crystal  symmetry  system  functional  specific surface energy [J/m²]
Li3PS2Se2 (100)  P-421m  film 9.2 angstroms in thickness  PBE  0.2